| compound | symmetry | system | theory | remark | result |
|---|---|---|---|---|---|
| perovskite SrTiO3 with 1 Ti vacancy and 2 O vacancies in 8 formula units | - | lowest arrangement found, stress-free, space group P1 | r2SCAN+rVV10 | not checked against measurements | ECN of Ti 5.4; maximum deviation of titanium from its ideal crystallographic position 0.21 Å; maximum deviation of oxygen from its ideal crystallographic position 0.26 Å |
| In-Zn-O in the amorphous phase (In:Zn at. ratio 1:2) | - | Zn atom (bonded to 4 O at 1.89 to 2.12 Å), quenched structure 2, no defects | HSE06 on r2SCAN geometries | such values missed their lab check; a learned potential made the glass | ⁶⁷Zn quadrupole coupling constant (C_Q) -28.5 MHz |
| RuAl | Pm-3m | unsupported (110) film with a thickness of 1.9 nm, made, thickness: 9 atomic layers, top-side adsorbate: ordered O at 7.9 atoms/nm², temperature: 300 K, transport direction: [1-10] | PBEsol on rescaled r2SCAN geometries | not checked against measurements; functionals differ widely on its moments | ballistic-limit G/W 19.8 G₀/nm; ballistic conductance per unit cross-sectional area 0.811 ×10¹⁵ S/m²; Sharvin conductance per unit area relative to the bulk value 0.592; σ/σ_bulk (same constant τ) 0.454; ballistic conductance ratio G/G_clean (same crystallographic direction) 0.865 |
| Al3Lu | Pm-3m | Cl_{i} defect | RPBE + defect scattering theory | not checked against measurements; a host atom left its site as it relaxed | specific residual resistivity (dilute limit) 30.7 μΩ cm per at.% |
| amorphous SiO2 with 4.1 OH per nm², carrying the product of O-H* + Mo(PhEt)2 → O-Mo(PhEt)(PhEt·H)* | - | reaction Mo(PhEt)(PhEt·H)* + H2 → Mo(PhEt·H)(H2)* + PhEt (with the co-reactant's H-H bond parted), A = 1.45 nm² per cell | r2SCAN+rVV10 | a structure isn't fully relaxed; one patch of a glass that a learned potential made; the precursor's own reaction is doubtful; the slab has a lower form | d(Mo–H) of the new bond in the product 1.79 Å |
| the gas-phase reaction [BaMe2]2 → 2 BaMe2 | - | - | a collision-limit estimate on ωB97M(2)//PBE0-D3(BJ) | not checked against measurements | maximum possible log10 k∞ at 200 °C, k∞ in s⁻¹ -2.7; maximum possible log10 k∞ at 300 °C, k∞ in s⁻¹ 1.2; maximum possible log10 k∞ at 400 °C, k∞ in s⁻¹ 3.9 |
| bare W(110) | - | tricarbonyl(trimethylenemethane)ruthenium adsorbed on a full inhibitor layer of butanal (bound by butanal → C4H7O* + ½ H2; 4.0 per nm²), less one molecule per cell,, 1.48 nm² cell, gas at 10 Pa | transition-state theory on r2SCAN+rVV10 | not checked against measurements; it binds more strongly between the inhibitors; with estimated vibrations | log10 of the equilibrium fractional coverage by the intact molecule at 250 °C, ignoring reactions -5.9 |
| antipolar orthorhombic Hf0.5Zr0.5O2 (space group Pbca) in which aluminum and yttrium substitute for 3.12% and 3.12% of the cations, respectively, and 1.56% of the oxygen sites are left empty to compensate | - | cell and ions relaxed to zero stress, single Hf15Zr15AlYO63 SQS cell | r2SCAN+rVV10 | - | effective coordination number (ECN) of Y 6.9; average bond length l_av of Y 2.273 Å; effective coordination number (ECN) of O 3.4; average bond length l_av of O 2.129 Å |
| SiMe3(NHSiMe3) adsorbed on Ru(0001), with a quarter layer of O in hcp hollows (2×2) | - | not dissociated, surface concentration 0.99E14 cm-2 | r2SCAN+rVV10 | - | d_min(H_ads-Ru_surf) 2.03 Å; largest-magnitude change in C-H bond length on adsorption (signed) 0.027 Å; largest-magnitude change in Si-C bond length on adsorption (signed) 0.025 Å |
| AsH3 on Si(100)-(2×1) bearing an OH–H pair on every dimer in the same-side (non-alternating) arrangement along the row | - | not dissociated, surface concentration 0.85E14 cm-2 | HSE06-D3//r2SCAN+rVV10 | not checked against measurements | E_slab+ads − E_slab − E_ads,free -0.37 eV |
| Pt in place of one Rh atom 2.2 Å below the Rh(111) surface | - | - | rev-vdW-DF2 | - | Pt height above the topmost atoms of the clean surface -2.15 Å; Pt displacement from the ideal lattice site 0.00 Å; nearest-neighbor Pt–Rh distance 2.69 Å; Bader charge on Pt -0.22 e; largest host-lattice atomic displacement u_max 0.03 Å |
| HfAl2O5 with an amorphous structure | - | reaction Hf-O + HF → Hf-F + H-O of one molecule with one Hf-O bond, single typical site: bond length 2.12 Å, Hf under attack with 8 O neighbors, departing O with 3 Hf neighbors and angles to the bond of 90° and 95° | r2SCAN+rVV10 | a learned potential made the glass; the molecule falls apart with no barrier | calculated E_g (supercell, Γ, product state) 4.31 eV |
| trisilylamine adsorbed on Si0.5Ge0.5(100)-(2×1), with one Cl on each dimer atom | - | coverage 0.82 per nm², intact | r2SCAN+rVV10 | one random arrangement of the alloy; at best metastable, as a reacted form is lower in r2SCAN+rVV10 | shortest non-bonded adsorbate Si to surface Cl distance 3.39 Å |
| encounter complex in the gas-phase protolytic reaction of NbBr5 with N2H4 yielding Nb(NH2NH)Br4 and HBr | - | total electron spin 0 | r2SCAN-D4//ωB97X-D3(BJ) | not checked against measurements | 298 K enthalpy referenced to the isolated reactants -112.6 kJ/mol |
| Ga-Zn-O in the amorphous phase (Ga:Zn at. ratio 2:1) | - | Zn atom (neighbours O at 1.93, 1.95, 2.08 and 2.10 Å; H at 1.79 Å; nearest metal Zn at 2.94 Å; 1.79 Å from the defect) at interstitial H (charge 0; as H on metal; nearest metals Zn at 1.8 Å, Zn at 1.9 Å, Zn at 2.8 Å, Zn at 3.1 Å and Ga at 3.3 Å) | r2SCAN | a learned potential made the glass; the isotropic part lacks core polarization; this form is never the stable one in HSE06 | ⁶⁷Zn Fermi contact coupling constant -45.8 MHz; smallest-magnitude principal value of the ⁶⁷Zn hyperfine tensor -28.8 MHz; principal ⁶⁷Zn hyperfine coupling constant of intermediate magnitude -48.9 MHz; ⁶⁷Zn hyperfine coupling A_zz (largest-magnitude principal value) -59.6 MHz |
| Y3Pd4 | R-3 | crystal structure from r2SCAN | HSE06 | - | product of bulk resistivity and electron mean free path for current along a, with constant mean free path 26.4 ×10⁻¹⁶ Ω m²; c-axis ρ₀λ figure of merit in the constant-mean-free-path approximation 24.1 ×10⁻¹⁶ Ω m²; resistivity-mean free path product ρλ in the constant-λ approximation (from the orientationally averaged conductivity) 25.6 ×10⁻¹⁶ Ω m² |
| saddle-point configuration for an inward H hop at the (Al,Rh)-terminated RhAl(110) surface | - | H overlayer of areal density 10.6 nm⁻² (8 atoms per cell), most weakly held atom between its optimal sites on the surface and no more than 2.15 Å beneath it, remainder left adsorbed | rev-vdW-DF2 | - | maximum displacement of a substrate atom due to all H atoms in the supercell 0.21 Å; energy needed to deform the host lattice to accommodate all H atoms in the cell 0.56 eV |
| YF3 bulk | Pnma | etch reaction YF3(s) + HCl(g) → YF2Cl(g) + HF(g) | ωB97M-V//r2SCAN+rVV10 | only r2SCAN+rVV10 has a lab check's verdict | energy of the overall reaction per atom removed 4.81 eV |
| the reaction SiCl2SiCl3* → SiCl3* + SiCl2* on Si-terminated TaSi2(10-12) | - | - | RPBE//rev-vdW-DF2 | - | activation barrier relative to the adsorbed reactant 0.82 eV |
| a-In–Ga–Zn–O with cation ratio In:Ga:Zn = 1:3:2 | - | O atom (bonded to 1 In and 2 Ga; 2.82 Å from the defect) at interstitial H (charge -1; as H on metal; nearest metals Zn at 1.8 Å, In at 1.9 Å, Ga at 2.7 Å, In at 3.2 Å and Ga at 3.2 Å) | HSE06 on r2SCAN geometries | such values missed their lab check; a learned potential made the glass; usually not the lowest form at this charge | NQCC C_Q for ¹⁷O -5.47 MHz |
| wurtzite-type Al0.75Sc0.25N containing O at 6.25% of anion sites and charge-balancing cation vacancies at 2.08% of cation sites | - | (0001) film, ε_xx = ε_yy = -1%, single SQS cell (Al35Sc12N45O3), single ferroelectric domain | r2SCAN | not checked against measurements | e33 1.74 C m⁻²; e31 -0.69 C m⁻²; e15 -0.32 C m⁻²; effective piezoelectric stress coefficient e31,f of a clamped film -1.45 C m⁻² |
| a 4-atom Pt cluster on monolayer WS2 | - | lowest form found, unreacted with the surface | PBEsol | the same calculation in r2SCAN+rVV10 missed its lab check | E_b = [n E_adatom/slab − E_cluster/slab − (n − 1) E_slab]/n 0.91 eV; energy required to detach a single atom from the cluster onto the bare surface as an isolated adatom 1.98 eV; excess energy per atom relative to the bulk metal 2.17 eV; reaction energy for dissociation into adsorbed fragments of 2 and 2 atoms 3.02 eV |
| gaseous MeNH2 | - | name: methylamine | r2SCAN-D4//ωB97X-D3(BJ) | - | IE_ad 8.69 eV |
| bare Mo(110) | - | Mo atom (in C10H24MoN3; bonded to 3 N, and to 2 Mo of the surface) of reacted Mo(NtBu)2(NMe2)2 (split into C10H24MoN3 (on Mo) and C2H6N (on Mo)), coverage 0.65 per nm² | r2SCAN on r2SCAN+rVV10 geometries | other products may be lower | Mo Bader charge (ground state) 1.20 e; final-state Bader charge of Mo, including the core-hole charge 0.80 e; increase in the adsorbate's Bader electron population with the core hole (an overestimate of the charge transfer) 1.15 |